orthorhombic ZrMoAl (No. 38); r2SCAN; bulk modulus B0: 152 GPa
triclinic CaGe2O5; r2SCAN+rVV10; net magnetization: 0.00 μB per atom
hexagonal Sc2Pd3Ag3(10-10) (No. 194); r2SCAN; γ_surf: 1.23 J m⁻²
NiPt3Si4 (P21/m), (10-2) surface, no spin; r2SCAN; γ_surf: 1.52 J m⁻²
triclinic Bi16GeO19(SO3)7 (No. 1); HSE06; cell volume per atom: 14.7 Å^3/atom
tetragonal Pd5HgP(0 0 1) (No. 123); learned potential, on a structure that it relaxed and DFT didn't; E_ads of OH (MLIP energy and geometry, no DFT relaxation): 0.59 eV
chalcopyrite CdSiSb2(1 0 0); r2SCAN+rVV10; γ_surf: 0.67 J m⁻²
Lu17Al6VO36 (P1); r2SCAN; formation energy per atom: -3.65 eV atom⁻¹
BaNb4O6 (P4/mmm); r2SCAN; net magnetization: 0.00 μB per atom
CaPd5Ge2 (I4/mmm), (114) surface; r2SCAN; γ_surf: 0.98 J m⁻²
Sc2In4O9 (P-3c1); HSE06; position of the strongest Raman peak above 50 cm⁻¹ (HSE06): 385 cm-1; absolute Raman efficiency of the dominant line above 50 cm⁻¹ at the HSE06 level: 72.1 10⁻⁹ per cm and steradian; HSE06-calculated total Raman efficiency S_tot for shifts above 50 cm⁻¹ without LO lines: 224.9 10⁻⁹ per cm and steradian; HSE06 area fraction of the strongest peak in the Raman spectrum: 32 %; HSE06 maximum zone-center phonon frequency without the non-analytical term correction: 652 cm-1
orthorhombic Mo5B6 (No. 65); r2SCAN; cell volume per atom: 9.8 Å^3/atom
V2CP MAX phase (P63/mmc), (20-21) surface; r2SCAN; γ_surf: 2.02 J m⁻²
orthorhombic K2PbCl4 (No. 55); r2SCAN+rVV10; bulk modulus B0: 21 GPa
In2SiS3 (P-1); r2SCAN+rVV10; bulk modulus B0: 19 GPa
La2MgRu2 (P4/mbm); r2SCAN; cell volume per atom: 23.3 Å^3/atom
tetragonal HfTaN (No. 129), interstitial carbon; r2SCAN; binding energy Eb of one inserted C atom: 0.36 eV; change in cell volume induced by one extra carbon atom: 5.4 Å^3; change in total magnetic moment of the cell on adding one C atom: 0.00 μ_B
CaSn4Te5 (I4/mmm), temperature: 300, doping: 20; scattering in proportion to the density of states in r2SCAN with spin-orbit coupling; Seebeck coefficient at 300 K and an electron concentration of 10²⁰ cm⁻³ with a scattering rate proportional to the density of states: -1 uV/K; thermopower at p = 10²⁰ cm⁻³ and T = 300 K with a scattering rate proportional to the density of states: 0.0 uV/K
triclinic Bi8Sb7PO32 (No. 2); G0W0 with spin-orbit coupling; calculated band gap Eg: 3.98 eV
monoclinic TaS5(0 0 1) (No. 11); r2SCAN+D4; γ_surf: 0.12 J m⁻²
tetragonal HfZrC2 (No. 123); PBEsol; calculated band gap Eg: 0.00 eV
tetragonal Ag2InGaS4 (No. 82); the study of doping limits (r2SCAN+rVV10, against HSE06's band edges); n-type doping limit (E_CBM − EF): 0.28 eV; lowest Fermi level attainable by p-type doping, referenced to the VBM: 0.12 eV
tetragonal V3B2 (No. 127), interstitial phosphorus; r2SCAN (remark: with one B atom pushed out of its site, with the framework broken); binding energy Eb of one inserted P atom: -2.65 eV
La4TaN5 (I4), neutral N vacancy, N-rich; r2SCAN; defect formation energy: 3.57 eV